{"formula": "Mg5NiMnO8", "sg": "Immm, no. 71", "xc": "r2SCAN+rVV10", "mass per unit volume [g/cm³]": 4.18, "energy relative to competing phases [meV per atom]": 4, "cohesive energy [eV/atom]": 5.31}
{"formula": "Cs2FeCl5", "sg": "P4/mmm, no. 123", "xc": "r2SCAN+U+rVV10", "mass per unit volume [g/cm³]": 3.20}
{"formula": "CsAgAu2S2", "sg": "C2/m, no. 12", "xc": "r²SCAN", "mass per unit volume [g/cm³]": 6.38, "energy relative to competing phases [meV per atom]": -10, "cohesive energy [eV/atom]": 3.29}
{"formula": "Rb3OCl", "sg": "R-3c, no. 167", "xc": "r²SCAN", "mass per unit volume [g/cm³]": 3.26, "energy relative to competing phases [meV per atom]": 33, "cohesive energy [eV/atom]": 2.78}